DFT results

We ran DFT (PBE) on Ni5Zn4Ga (space group P4/m, no. 83) (-3.6% uniaxial strain along [001]) and found that its calculated energy gap is 0.00 eV.
We ran DFT (PBE) on Pt4GeSi3 (space group Pm) (+2.4% biaxial strain in the (100) plane, other dimensions held) and found that its calculated energy gap is 0.00 eV.
We ran TPSS on hawleyite (CdS) and found that its calculated energy gap is 1.33 eV. In experiments on it, the band gap is 2.42 eV (sphalerite, 298 K).
When InSc3N4 (space group P-6m2) (+2.25% shear strain between [11-20] and [0001]) is calculated with GW (G0W0 from PBE), the calculated energy gap is 1.80 eV.
When CuPt-ordered InGaAs2 (space group R3m, no. 160) (-1.5% biaxial strain in the (0001) plane) is calculated with PBEsol0, the calculated energy gap is 0.75 eV. Measurements on Ga0.5In0.5As (alloy, F-43m) find a band gap of 0.72 eV (polycrystal, 300 K, direct, n = 5e16 to 2.5e18 cm-3, photoconductivity).
We ran GW (G0W0 from PBEsol) on zincblende CuCl and found that its calculated energy gap is 1.68 eV. As measured, it has a band gap of 3.4 eV (zincblende).
When WMoSe2Te2 (space group P-6m2, no. 187) (+1% uniaxial strain along [11-20]) is calculated with HSE06@PBE, the calculated energy gap is 1.21 eV.
When In2Ga3AlSb6 (space group P3m1, no. 156) (+1% biaxial strain in the (0001) plane, other dimensions held) is calculated with rSCAN, the calculated energy gap is 0.00 eV.
We ran MS2 on Ta (space group Im-3m, no. 229) (+1.6% uniaxial strain along [110]) and found that its calculated energy gap is 0.00 eV. Measurements on unstrained Ta (Im-3m) find a band gap of 0 eV (a metal, no gap).
We ran DFT-LDA on Ge4SSe2Te (space group Pm, no. 6) and found that its calculated energy gap is 0.51 eV.
We ran HSE06@PBE on Al6P5As (space group Pmm2) and found that its calculated energy gap is 2.07 eV.
When GaAl5PAs5 (space group Cm) is calculated with r2SCAN+D4, the calculated energy gap is 1.72 eV.
We ran LAK on InGaO3 (space group R-3) and found that its calculated energy gap is 2.36 eV. When InGaO3 (β-Ga2O3 type, C2/m) is measured, the band gap is 3.3 eV (approximate).
When NbMnSi (space group P-62m) (-1.5% biaxial strain in the (0001) plane) is calculated with DFT (PBEsol), the calculated energy gap is 0.00 eV.
When NiBr3 (space group R-3, no. 148) (on the lattice of CrBr3) is calculated with rev-vdW-DF2, the calculated energy gap is 0.00 eV.
When HfTaSi2O8 (space group C2/m, no. 12) (-2.25% biaxial strain in the (100) plane, other dimensions held) is calculated with r2SCAN+D3(BJ), the calculated energy gap is 0.00 eV.
When NbMo (space group Pm-3m, no. 221) is calculated with r2SCAN+SOC, the calculated energy gap is 0.00 eV.
When CaTiO3 (space group Pnma, no. 62) (on the lattice of CaMnO3) is calculated with HSE06 hybrid DFT, the calculated energy gap is 4.02 eV. In experiments on unstrained CaTiO3 (Pnma), the band gap is 3.5 eV (approximate value).
We ran BLYP on NaCsClI (space group P4/mmm, no. 123) and found that its calculated energy gap is 3.36 eV.
When TiO2 (space group P4_2/nmc, no. 137) (on the lattice of HfO2) is calculated with DFT (PBEsol), the calculated energy gap is 1.73 eV. As measured, unstrained TiO2 (anatase, I41/amd) has a band gap of 3.2 eV (bulk).
We ran rSCAN on SnSi5 (space group P3m1, no. 156) (on the lattice of GeSi5) and found that its calculated energy gap is 0.00 eV.
When Re2FeB2 (space group P4/mbm, no. 127) is calculated with r2SCAN meta-GGA, the calculated energy gap is 0.00 eV.
When InGa2AlO6 (space group Cm, no. 8) is calculated with HSE06@PBE, the calculated energy gap is 3.61 eV.
We ran HSE06 hybrid DFT on CdMgSSe (space group Pmm2) and found that its calculated energy gap is 2.64 eV.
When Si3Ge5 (space group Pmm2, no. 25) (-1.5% biaxial strain in the (100) plane) is calculated with HSE06 hybrid DFT, the calculated energy gap is 0.88 eV.
We ran DFT (PBE) on SnCSi6 (space group P-42m, no. 111) (-1.5% biaxial strain in the (001) plane, other dimensions held) and found that its calculated energy gap is 0.00 eV.
When zincblende SiC is calculated with HSE03, the calculated energy gap is 2.05 eV. As measured, it has a band gap of 2.39 eV (cubic, 300 K).
We ran HSE06 hybrid DFT on ScPb2TaO6 (space group Pmm2, no. 25) (-0.5% biaxial strain in the (001) plane) and found that its calculated energy gap is 3.53 eV.
When Mo4S5SeTe2 (space group Cm, no. 8) (+1.5% biaxial strain in the (100) plane, other dimensions held) is calculated with PBE0@PBE, the calculated energy gap is 1.55 eV.
When Li2AuGe (space group F-43m) (+1.6% uniaxial strain along [001], other dimensions held) is calculated with DFT (PBE), the calculated energy gap is 0.00 eV.
When AgP2 (space group P2_1/c, no. 14) is calculated with GLLB-SC, the calculated energy gap is 1.17 eV.
When argutite (GeO2) is calculated with RPBE, the calculated energy gap is 1.29 eV. Experiment gives GeO2 (P42/mnm) a band gap of 4.68 eV (rutile).